{"compound": "carbon–potassium neutral-atom pair in isolation", "system": "lowest electronic state found, spin-unrestricted", "method": "scalar-relativistic r²SCAN", "excess of α over β electrons at an interatomic distance of 0.8 Å": 1, "excess of α over β electrons at an interatomic distance of 0.9 Å": 1, "excess of α over β electrons at an interatomic distance of 1 Å": 1, "excess of α over β electrons at an interatomic distance of 1.1 Å": 1, "excess of α over β electrons at an interatomic distance of 1.2 Å": 1, "excess of α over β electrons at an interatomic distance of 1.3 Å": 1}
{"compound": "hydroxylated monoclinic ZrO2(-111), with 4.5 bridging OH per nm²", "system": "reaction C4H12NOSi* + H2 → C4H13NOSi + H* at a full inhibitor layer of bis(dimethylamino)dimethylsilane (bound by SiMe2(NMe2)2 + H* → SiC4H12N* + C2H7N; 2.3 per nm²), 1.33 nm² cell", "method": "ωB97M-V//r²SCAN+rVV10", "remark": "r2SCAN+rVV10 missed its lab check on layers' densities and losses", "energy of the adsorbed products relative to the separated reactants [eV]": 1.50}
{"compound": "gas-phase dissociation ZrF2(NMe2)2⁺ → ZrF(NMe2)2⁺ + F", "method": "ωB97M-V//ωB97X-D3(BJ)", "remark": "not checked against measurements", "dissociation energy (T = 0 K) [eV]": 4.91}
{"compound": "smooth, clean B20-CoSi(110) surface, Si-terminated", "system": "cut with its top layer 0.39 Å above the next (Si) layer, primitive surface cell", "method": "r²SCAN", "remark": "not checked against measurements; leaves out conduction by topological surface states", "interband reflection fraction for electrons": 0.37}
{"compound": "gaseous Re(NH2)", "system": "name: amidorhenium", "method": "ωB97M-V//ωB97X-D3(BJ)", "remark": "not checked against measurements", "vertical IP [eV]": 7.39, "IP_ad [eV]": 7.34, "VEA [eV]": 0.48}
{"compound": "amorphous WO₃ surface bearing 4.1 OH groups per square nanometer, a model of the native oxide on W metal", "system": "ethanol adsorbed, 1.46 nm² cell", "method": "r²SCAN+rVV10", "remark": "one patch of a glass that a learned potential made", "change in the cell's dipole moment on adsorption (positive if its positive end points outward) [e Å]": 0.44, "zero-point vibrational energy correction to E_ads [eV]": 0.08, "entropy of adsorption in the harmonic approximation at 250 °C and 1 bar [J/(mol K)]": -183}
{"compound": "interstitial O in amorphous In-Ga oxide (In:Ga = 1:1)", "system": "at a site where it rests at charge 0 as a peroxide ion, with O bonded to Ga at 1.93 Å, Ga at 1.94 Å, and O bonded to Ga at 1.98 Å, In at 2.15 Å", "method": "r²SCAN", "remark": "a learned potential made the glass; not checked against measurements, and a related check on crystals missed; a single hole may be bound too weakly; one site in one model; includes a lasting rearrangement of the glass", "effective two-electron correlation energy (U_eff) [eV]": 0.26}
{"compound": "one additional F atom incorporated in an amorphous WN matrix", "system": "in one cell, at the most stable site, with nearby atoms W 2.04, W 2.04, N 2.32, N 2.34 Å away, without zero-point energy", "method": "RPBE on rescaled r²SCAN geometries", "remark": "not checked against measurements; a learned potential made the glass", "ΔE_sol per atom from F₂(g) at the lowest-energy site [eV]": -2.12}
{"compound": "Si vacancy on the Si-terminated C40-NbSi₂(101̄0) surface", "system": "top atoms shifted to the lowest form found in the cut's own cell", "method": "RPBE", "remark": "not checked against measurements", "300 °C effective formation energy referred to the bulk crystal at stoichiometry [eV]": 0.31}
{"compound": "low-density non-crystalline InGaZnO₄ (mass density 5.53 g/cm³)", "system": "O atom (bonded to 3 In and 1 Zn at 1.96 to 2.28 Å), defect-free, quenched sample 2", "method": "r²SCAN with semicore states", "remark": "such values missed their lab check; a learned potential made the glass", "¹⁷O quadrupolar coupling constant C_Q [MHz]": 2.65}
{"compound": "the aqueous oxidation of the Ge-Si bond of Ge(SiH3)(OH)2-SiH3 (a cluster model of SiGe) by peracetic acid with HF", "system": "3 further explicit waters, etchant at 1 mol/L, its parts already together, an alternative to the lowest path found, multistep oxidation", "method": "PBE0-D3(BJ)/SMD//B3LYP-D4", "remark": "this method missed its lab check; ωB97M-V's barriers for Ge and SiGe are far above those from measured etch rates", "free energy of activation ΔG_act (25 °C, max. rise from reactants or any prior minimum) [kJ mol⁻¹]": 71.7}
{"compound": "gas-phase dissociative electron attachment e⁻ + SiMe2(OSiMe3)2 → CH3Si(O)(CH3)OSi(CH3)3⁻ + SiMe3", "system": "parent molecule: octamethyltrisiloxane", "method": "r²SCAN-D4//ωB97X-D3(BJ)", "remark": "not checked against measurements", "thermochemical threshold Eth(0 K) [eV]": 2.45}
{"compound": "a-Si₄O₅N₂", "system": "reaction Si-N + H2O → Si-OH + H-N of one molecule with one Si-N bond, at one 1.84 Å bond picked for a low transition state and for a low product, with the attacked Si bonded to 3 O and 1 N, and the leaving N to 3 Si at angles of 110° and 142° to the bond, at the transition state", "method": "r²SCAN+rVV10", "remark": "a learned potential made the glass", "attacked-Si Bader charge [e]": 3.18, "net atomic charge of the leaving N from Bader analysis [e]": -2.21, "Bader charge on the O atom of the molecule [e]": -1.37, "q_Bader(transferred H) [e]": 0.66}
{"compound": "hydrogen-passivated Si(100)-2×1 surface with one hydrogen atom on each dimer atom", "system": "etch step (*Si)2(*SiH)SnH + HCl(g) → (*Si)2SnHCl + *SiH2 (HCl breaking the Sn-Si dimer bond; Sn in place of the reacting Si atom), 1.18 nm² cell", "method": "HSE06-D3(BJ)//r²SCAN+rVV10 with a ωB97M-V cluster correction", "remark": "r2SCAN+rVV10 missed its lab check on barriers", "intrinsic activation barrier (referenced to the adsorbed reactants) [eV]": 1.45, "transition-state energy minus the sum of the isolated reactant energies [eV]": 1.31, "reverse activation energy [eV]": 1.97, "overall energy barrier (largest rise from any state to a later one) [eV]": 1.45}
{"compound": "Mo", "space_group": "Im-3m", "system": "V on Mo's site at the top of the slip by 1/2[1-11] on (110)", "method": "r²SCAN", "remark": "not checked against measurements", "ΔE_seg (site adjacent to the fault plane, nearest position, negative = segregation favored) [eV]": 0.063, "minimum segregation energy among sites near the fault, negative if attractive [eV]": 0.014, "Δγ per 1% of sites (dilute random solution estimate) [mJ/m²]": 5.4}
{"compound": "Si0.5Ge0.5(100)-(2×1), with one H on each dimer atom, then modified (H replaced by F: 1.6 per nm²)", "system": "recoil ejection of SiF from the surface, kick along the outward normal to the group SiF as a whole, which has 3 Si-Ge bonds to the surface and whose Si lies 1.53 Å below the highest atom, 1.22 nm² cell at 0 K, one trajectory after a recoil of 7.469 eV", "method": "r²SCAN molecular dynamics", "restoring force on the SiF group at t = 10.3 fs [eV/Å]": 3.42, "restoring force on the SiF group at t = 20.8 fs [eV/Å]": 4.24, "restoring force on the SiF group at t = 32.8 fs [eV/Å]": 2.07, "restoring force on the SiF group at t = 49.3 fs [eV/Å]": 0.95, "restoring force on the SiF group at t = 65.8 fs [eV/Å]": 1.10, "restoring force on the SiF group at t = 86.8 fs [eV/Å]": 0.92}
{"compound": "gas-phase dissociation n-C4F9⁻ → n-C3F7⁻ + CF2", "system": "parent molecule: nonafluorobutyl radical", "method": "ωB97M-V//ωB97X-D3(BJ)", "remark": "not checked against measurements", "dissociation energy (T = 0 K) [eV]": 2.26}
{"compound": "stack of Al-doped HfO2/SiO2 on Si(001)", "system": "interface 3, the second interface of SiO2 with HfO2", "method": "HSE", "remark": "one small model of the interface; this method missed its lab check", "height of the valence band edge of amorphous SiO₂ above that of amorphous HfO₂ [eV]": -0.45, "conduction band minimum of amorphous HfO₂ relative to the conduction band minimum of amorphous SiO₂ [eV]": -1.46}
{"compound": "gallium(III) arsenide", "system": "(B_{Ga}–V_{As}) defect complex, in its lowest form at each charge", "method": "DD-r²SCAN", "V_rel (q = +1, EF = VBM) [Å^3]": -23.2, "relaxation volume at charge +1, Fermi level at the bottom of the conduction band [Å^3]": -5.0, "lower bound over defect orientations of the formation energy change per unit tensile biaxial strain in the (001) plane, charge +1, Fermi level at VBM [meV/%]": 97, "max. slope of formation energy vs. (001) biaxial tensile strain across orientational variants of the defect, q = +1, EF = VBM [meV/%]": 180, "rate of change of the formation energy with uniaxial-stress tensile strain along [110], q = +1, Fermi energy at the valence band edge, lowest value over orientations [meV/%]": 6, "formation energy change per unit tensile strain under [110] uniaxial stress, highest value over orientations, q = +1, EF at the valence band maximum [meV/%]": 171}
{"compound": "wurtzite AlN with Mg on 12.5% of the cation sites and Ge on 12.5% of the cation sites", "system": "stress-free, one quasi-random Al36Mg6Ge6N48 cell, single domain", "method": "LDA", "remark": "not checked against measurements", "C11 [GPa]": 360, "C12 [GPa]": 135, "C13 [GPa]": 106, "C33 [GPa]": 338, "C44 [GPa]": 104}
{"compound": "a-Al₂O₃ with an OH site density of 7.2 sites/nm²", "system": "trimethylaluminium adsorbed on a full inhibitor layer of acetic acid (bound by AcOH + OH* → C2H3O2* + H2O; 5.4 per nm²), 1.11 nm² cell", "method": "transition-state theory on optB88-vdW//r²SCAN+rVV10", "remark": "not checked against measurements; one patch of a glass that a learned potential made; the reference layer relaxed to a lower form; the slab has a lower form; with estimated vibrations", "kB T² d ln k_des/dT for molecular desorption at 250 °C [eV]": 1.27, "log10 of the rate coefficient for molecular desorption in s⁻¹ at 150 °C": 3.8, "log10 of the rate coefficient for molecular desorption in s⁻¹ at 250 °C": 6.7, "log10 of the rate coefficient for molecular desorption in s⁻¹ at 350 °C": 8.7}
{"compound": "bare Co(0001)", "system": "ordered monolayer of the sulfonic acid C8H18O3S (R-SO3H → RSO3* + ½ H2, R = octyl), 4.76 molecules per nm², 1 per cell", "method": "BEEF-vdW on rev-vdW-DF2 geometries", "remark": "this kind of calculation missed its lab check; such changes were mostly too negative", "work function shift relative to the uncoated surface [eV]": -0.61}
{"compound": "Langmuir–Hinshelwood reaction between Si₃H₈* and Cl* giving SiH₃SiH₂SiH₂* and HCl* on Si-terminated TiSi(210) (axis convention b < c < a)", "method": "rev-vdW-DF2", "remark": "this method missed its lab check; an adsorbate has partly split; a lower path, on which other bonds change too, may exist", "reaction barrier referenced to the separately adsorbed reactants [eV]": 1.50}
{"compound": "layered hexagonal (held flat) Al0.67Sc0.33N with Ca on 4.17% of the cation sites and Si on 4.17% of the cation sites", "system": "stress-free, one quasi-random Al28Sc16Si2Ca2N48 cell", "method": "r²SCAN+rVV10", "average effective coordination number of Ca": 4.9, "d_mean(Ca), bond length [angstrom]": 2.257, "average effective coordination number of N": 4.4, "d_mean(N), bond length [angstrom]": 2.015}